Calculated properties

low-cristobalite SiO<sub>2</sub>(101) (single-silanol coverage: 4.9 nm⁻²), band of the Si-O stretch of O bonded to Ru and Si (one mode per cell) at the reacting site before the step O-Ru(C5H5)* + HCOOH → O-Ru(O2CH)* + CpH (earlier: RuCp2 binds at O-H and loses Cp as CpH), simulation cell of 1.6 nm²; r2SCAN+rVV10; average interatomic distance in the bonds that stretch: 1.592 Å; bond-parallel Cartesian force constant k<sub>∥</sub> between the two bonded atoms: 31.0 eV/Å²; contrib. of named motion to band: 76 %
(0001)-oriented β-Si<sub>3</sub>N<sub>4</sub> with 6.0 NH<sub>2</sub> and 6.0 NH surface species per nm², band of the Si-N stretch of NH bonded to Hf and Si (mixed with the twist of NH2 bonded to Hf and Si; one mode per cell) at the reacting site after the step N-H* + N-Hf(NH2)3* → (N)2Hf(NH2)2* + NH3 (earlier: HfCl4 binds at N-H and loses Cl as HCl, then NH3 replaces the grafted group's Cl with NH2, releasing HCl (three times)), simulation cell of 1.5 nm²; rev-vdW-DF2 (remark: the product may have lower forms); average interatomic distance in the bonds that stretch: 1.739 Å
bare monoclinic HfO<sub>2</sub> (-111) slab, band of the antisymmetric C-H stretch of CH3 bonded to N (the highest in wavenumber of 3 such; 2 modes per cell) at the reacting site after the step SiMe2(NMe2)2 → SiMe2(NMe2)* + NMe2*, simulation cell of 1.3 nm²; rev-vdW-DF2 (remark: the product may have lower forms); average interatomic distance in the bonds that stretch: 1.098 Å
bare Mo(110), band of the symmetric Mo-F stretch of F bonded to three Mo (2 modes per cell) at the reacting site before the step WF4* → WF3* + F* (earlier: WF6 dissociates at its bond to F, then the fragment gives F to the face), 1.1 nm² cell; DFT-PBEsol; average interatomic distance in the bonds that stretch: 2.169 Å